{"formula": "aqueous-phase rupture of the Hf–N linkage in Hf(OH)3-NHHf(OH)3, a molecular model of surface-oxidised hafnium nitride, by water alone", "case": "microsolvated by 3 additional waters, hydrolysis in pure water", "xc": "ωB97M-V/C-PCM//B3LYP-D4", "remark": "this method missed its lab check; includes the metal's uptake of water; the metal may hold too few waters; forms with a further bridge, which can be much lower, were left out", "reactant-complex free energy at 25 °C, referenced to the free reactants [kJ mol⁻¹]": -171.4, "free energy barrier to Hf–N bond breaking measured from the isolated reactants at 25 °C [kJ mol⁻¹]": -125.4, "relative free energy of the product complex (PC) at 25 °C, with the sum of the isolated reactants set to zero [kJ mol⁻¹]": -227.6}
{"formula": "OH-terminated amorphous Ta2O5 (4.7 OH nm⁻²)", "case": "reaction O-H* + Ru(tmm)(CO)3 → O-Ru(CO)3(tmm·H)* (Ru(tmm)(CO)3 = tricarbonyl(trimethylenemethane)ruthenium) at a full inhibitor layer of trimethoxy(propyl)silane (bound by Si(nPr)(OMe)3 + H* → SiC5H13O2* + CH4O; 1.6 per nm²), A = 1.27 nm² per cell", "xc": "optB88-vdW//r2SCAN+rVV10", "remark": "not checked against measurements; one patch of a glass that a learned potential made; the slab has a lower form", "energy of the adsorbed products relative to the separated reactants [eV]": -0.78}
{"formula": "monoclinic Ga2O3", "case": "Co replacing Ga, charge +1, spin 1/2, on the Ga site with 6 O at a mean 2.00 Å, about Cs symmetry, nucleus: Ga with 4 O at 1.82 to 1.90 Å, 3.3 Å from the atom with the most spin", "xc": "r2SCAN on HSE06 geometries", "remark": "the isotropic part lacks core polarization; in a test radical the isotropic part was over 25% off the all-electron value", "⁶⁹Ga isotropic hyperfine coupling [MHz]": 7.70, "b(⁶⁹Ga) (axial hf term, A∥ = a + 2b) [MHz]": 1.90}
{"formula": "OH-terminated amorphous SiO2 (4.1 OH nm⁻²)", "case": "inhibitor layer of ethanol (bound by EtOH + OH* → C2H5O* + H2O), A = 1.45 nm² per cell", "xc": "rev-vdW-DF2//r2SCAN+rVV10", "remark": "r2SCAN+rVV10 missed its lab check on layers' densities and losses; one patch of a glass that a learned potential made; the slab has a lower form; this layer may not form", "saturation coverage θ_sat (filled until no sites remain or further molecules gain over 0.5 eV less than the first) [molecules per nm²]": 3.4}
{"formula": "the reaction N2H4* → NH2NH* + H* on Hf/N-terminated HfN(100)", "xc": "r2SCAN+rVV10//rev-vdW-DF2", "remark": "the same calculation in rev-vdW-DF2 missed its lab check; the barrier may be too low, as DFT didn't follow the whole path", "transition-state energy referenced to the vapor-phase reactant [eV]": -0.95}
{"formula": "Ir", "sg": "Fm-3m", "case": "under a constant hydrostatic tension of 2 GPa, in tension along [111], other stresses relaxed, stress and strain counted from the hydrostatic state", "xc": "r2SCAN meta-GGA", "Cauchy stress at 1% tensile strain [GPa]": 6.30, "Cauchy stress at 2.5% tensile strain [GPa]": 14.9, "Cauchy stress at 5% tensile strain [GPa]": 26.9}
{"formula": "bare Ge(100) slab with p(2×2) dimer buckling", "case": "Hf atom (in Cl3Hf; bonded to 3 Cl, and to 2 Ge of the surface) of the adsorbed product of the step HfCl4 → HfCl3* + Cl*, adsorbed at an areal density of 0.78/nm²", "xc": "HSE06 ΔSCF on r2SCAN+rVV10 geometries", "remark": "not checked against measurements; the product may have lower forms; less sure, as electrons probably drifted into a level that the hole pulls down; less sure for a transition metal in a compound", "Hf 4f7/2 CLS relative to Hf coordinated to 4 Cl in an isolated HfCl4 molecule [eV]": -2.89}
{"formula": "Nb", "sg": "Im-3m", "case": "free-standing 3.05 nm thick (110) film, 13 atomic layers, 300 K, current along [1-1-1]", "xc": "PBEsol on rescaled r2SCAN geometries", "remark": "not checked against measurements", "width-normalized ballistic conductance [G₀/nm]": 58.7, "area-normalized ballistic conductance [×10¹⁵ S/m²]": 1.51, "ballistic G/A as a fraction of the bulk value": 0.785, "bulk-normalized conductivity (CRTA, same τ as bulk)": 0.659}
{"formula": "an isolated pair of neutral Sr and Hg atoms", "case": "lowest electronic state found, relative to the separate atoms", "xc": "scalar-relativistic Hartree-Fock", "remark": "not checked against measurements", "potential energy of interaction with the atoms 2.4 Å apart [eV]": 2.898, "potential energy of interaction with the atoms 2.6 Å apart [eV]": 1.846, "potential energy of interaction with the atoms 2.8 Å apart [eV]": 1.252, "potential energy of interaction with the atoms 3 Å apart [eV]": 0.784, "potential energy of interaction with the atoms 3.25 Å apart [eV]": 0.448, "potential energy of interaction with the atoms 3.5 Å apart [eV]": 0.266}
{"formula": "AlN(10-10), with one NH2 on each top Al and one H on each top N", "case": "band of the C-C stretch of CH3 bonded to C (mixed with the rock of CH3 bonded to C; one mode per cell) at the reacting site after the step N-H* + Hf(NEtMe)4 → N-Hf(NEtMe)3* + HNEtMe, 0.9 nm² cell", "xc": "r2SCAN+rVV10", "remark": "noisy force constants; the product may have lower forms", "Cartesian harmonic force constant k coupling the two atoms along their bond [eV/Å²]": 16.7, "share of the assigned vibration in the band [%]": 27}
{"formula": "free-standing (101) slab of tetragonal (P42/nmc) HfO2 with 6 cation layers", "case": "indexed on a 3.6 × 3.6 × 5.2 Å cell, bare, doped with 1 Al for Hf and 1 F for O per 45 Å² cell, dopants in the middle layers", "xc": "LDA on r2SCAN+rVV10 geometries", "remark": "not checked against measurements; the doped film is only metastable", "solution energy (taking up corundum and HF and giving off monoclinic HfO2 and H2O) [eV per Al]": 0.128, "absolute difference in vacuum-level step between the doped and undoped films [eV]": 0.15}
{"formula": "Br atom transfer from adsorbed MoBr4 to the Si-terminated Mo3Si(110) surface, leaving MoBr3*", "xc": "optB88-vdW//rev-vdW-DF2", "remark": "the same calculation in rev-vdW-DF2 missed its lab check; it probably has a faster way to split", "energy barrier for the surface reaction from the adsorbed initial state [eV]": 0.23, "transition-state energy referenced to the vapor-phase reactant [eV]": -3.29}
{"formula": "excess Cu atom dissolved in porous OSG (SiCOH) at two methyl groups per three Si", "case": "defect charge 0, energetically preferred site of each cell, arithmetic mean over cells", "xc": "r2SCAN meta-GGA", "remark": "not checked against measurements; the glass is a bond-switching model", "solution energy with respect to elemental bulk Cu [eV]": 3.48, "formation energy with μ_Cu set to the energy of an isolated Cu atom [eV]": -0.42}
{"formula": "polar orthorhombic (Pca21) Hf0.5Zr0.5O2 with Er on 6.25% of the cation sites and compensating vacancies on 1.56% of the O sites", "case": "(001) film at +2% biaxial strain, one quasi-random Hf15Zr15Er2O63 cell, single domain, axis 1 the long one and 3 along the polarization as counted from fluorite", "xc": "DFT (PBEsol)", "remark": "not checked against measurements", "stiffness coefficient C44 [GPa]": 76, "stiffness coefficient C55 [GPa]": 61, "stiffness coefficient C66 [GPa]": 92}
{"formula": "bare (100) face of TiN", "case": "tetrakis(dimethylamido)hafnium adsorbed on a full inhibitor layer of trimethoxy(propyl)silane (bound by Si(nPr)(OMe)3 → SiC5H13O2* + CH3O*; 1.7 per nm²), A = 1.78 nm² per cell", "xc": "r2SCAN+rVV10", "remark": "not checked against measurements; its electronic state is in doubt", "molecular adsorption energy, E(surface + molecule) − E(surface) − E(molecule) [eV]": -0.71}
{"formula": "cation-deficient wurtzite Ga0.75Sc0.25N with 4.17% of cation sites vacant to compensate O on 12.5% of anion sites", "case": "fully relaxed, single Ga34Sc12N42O6 SQS", "xc": "r2SCAN+rVV10", "remark": "not checked against measurements", "low-frequency dielectric constant for E ⊥ c, clamped cell": 9.92, "static dielectric constant parallel to c at constant strain, ε_∥^S": 12.29}
{"formula": "reaction Ta(N(CH3)2)5(g) + 3 Al(CH3)3(g) → Al3Ta(s) + 5 CH3NCH2(g) + 2 C2H6(g) + 5 CH4(g)", "xc": "rev-vdW-DF2", "remark": "this method missed its lab check, putting depositions too far uphill", "ΔE_el for the reaction [eV]": 1.16, "Gibbs free energy of reaction at 200 °C and 1 bar partial pressure of each gas [eV]": -3.78, "Gibbs free energy of reaction at 300 °C and 1 bar partial pressure of each gas [eV]": -4.74, "Gibbs free energy of reaction at 400 °C and 1 bar partial pressure of each gas [eV]": -5.69}
{"formula": "single Ta atom on a freestanding h-BN sheet, one layer thick, with a divacancy", "case": "adsorbed state, relaxed", "xc": "r2SCAN+rVV10", "Bader partial charge of tantalum [e]": 1.59, "Hirshfeld spin population of Ta, N↑ − N↓ [μ_B]": 0.92, "net spin magnetization [μ_B]": 1, "shortest tantalum–nitrogen distance [Å]": 1.99, "shortest tantalum–boron distance [Å]": 2.30}
{"formula": "*NH2 → *NH + *H over Ru(10-15)", "xc": "optB88-vdW//rev-vdW-DF2", "remark": "the same calculation in rev-vdW-DF2 missed its lab check", "energy barrier for the surface reaction from the adsorbed initial state [eV]": 1.24}
{"formula": "freestanding (010)-oriented monoclinic ZrO2 (P21/c) thin film with a thickness of 6 cation layers", "case": "O → NH substitution, 2 per 27 Å² on each side", "xc": "HSE06 on r2SCAN+rVV10 geometries", "remark": "not checked against measurements; sensitive to the arrangement of H; the k-mesh can miss a band edge", "average ionization potential of the two surfaces [eV]": 6.51, "EA (average of both surfaces) [eV]": 1.57, "calculated VBM–CBM gap (counting any surface states) [eV]": 4.94}
{"formula": "Ge–O bond breaking by HF(aq) in the oxide of SiGe modeled as a Ge(OH)3-OSiH3 cluster", "case": "3 added explicit waters, c(etchant) = 1 mol/L, along the associative path", "xc": "LC-ωPBE-D3(BJ)/SMD//B3LYP-D4", "remark": "this method missed its lab check", "reactant-complex free energy at 25 °C, referenced to the free reactants [kJ mol⁻¹]": 24.3, "Gibbs free energy of the first transition state (Ge-F bond formation and 2 H transfers) relative to the separated reactants at 25 °C [kJ mol⁻¹]": 38.1, "G_rel of the 1st intermediate (adduct, T = 25 °C, referenced to separated reactants) [kJ mol⁻¹]": 24.6, "relative Gibbs energy of the adduct INT2 (25 °C, separated reactants as zero) [kJ mol⁻¹]": 26.6, "TS3 free energy vs. free reactants (Ge-O bond rupture, 25 °C) [kJ mol⁻¹]": 33.6, "relative free energy of the product complex (PC) at 25 °C, with the sum of the isolated reactants set to zero [kJ mol⁻¹]": 26.6}
{"formula": "dissociative electron ionisation of an isolated NClBr molecule giving neutral NCl, Br⁺ and 2 outgoing electrons", "xc": "ωB97M-V//ωB97X-D3(BJ)", "remark": "not checked against measurements", "thermochemical reaction threshold ΔE(0 K) [eV]": 13.07}
{"formula": "Σ5 (430)/(100)[001] asymmetric tilt grain boundary in diamond-cubic C", "xc": "DFT (PBEsol)", "remark": "not checked against measurements", "σ_GB (grain boundary energy) [J/m^2]": 2.835}
{"formula": "adsorbed CO on a bare monoclinic HfO2 (001) surface", "case": "molecularly adsorbed at 0.95 per nm²", "xc": "HSE06-D3//r2SCAN+rVV10", "remark": "the surface is metastable, as it has a lower form; a bond of the surface opens", "E_ad (negative values indicate attraction to the surface) [eV]": -1.46}